Simulation summary

compound	symmetry	theory	Re(ε) at 633 nm	optical dielectric constant (imaginary part, 633 nm)
VKS<sub>3</sub>	P2<sub>1</sub>/m	r2SCAN+rVV10	8.7	5.5
TiNb2Rh	P4mm	r²SCAN	-9.1	26
Zn<sub>3</sub>PdLa<sub>2</sub>	Fmmm	r²SCAN	-10	10
SrAu2In2	P4/nmm	r²SCAN	-16	17
SnNi<sub>2</sub>Y<sub>4</sub>Ge<sub>4</sub>	C2/m	r²SCAN	2.7	21
AlCuSm	P-62m	r²SCAN	0.90	21
Zn<sub>7</sub>Pd<sub>2</sub>Sc<sub>3</sub>	R-3m	r²SCAN	-5.8	7.8
Nb<sub>2</sub>TaAs	I-4	r²SCAN	2.4	26